{"compound": "W3O5Se4", "space_group": "Amm2", "system": "at 0.5 GPa", "method": "rev-vdW-DF2", "longest W–X distance (X = first-shell neighbor) [Å]": 1.951, "volumetric change [%]": -1.577}
{"compound": "NbW2Mo3 intermetallic", "space_group": "C2/m, #12", "system": "(010) biaxial strain, ε = +1.6%", "method": "r2SCAN meta-GGA", "longest W–X distance (X = first-shell neighbor) [Å]": 2.802, "out-of-plane strain ε⊥ for the (010) orientation [%]": -1.502}